amorphous InGaZnO4 of low density (4.75 g/cm³), H atom (neighbours Ga at 1.56 Å (which has 3 O); nearest O at 2.70 and 2.84 Å) at an O vacancy holding one H (charge 0; as H on metal; the missing O was bonded to 2 In and 1 Ga; nearest metals Ga at 1.7 Å, In at 2.7 Å, Zn at 3.3 Å, Ga at 3.3 Å and In at 3.4 Å) by HSE06 on r2SCAN geometries (remark: not checked against measurements; a learned potential made the glass) -> ¹H isotropic hyperfine parameter a 2.5 MHz, ¹H hyperfine coupling tensor principal component (smallest in magnitude) 1.6 MHz, principal value of A(¹H) with the second-largest magnitude 1.9 MHz, ¹H hyperfine interaction along the principal axis of strongest coupling 4.1 MHz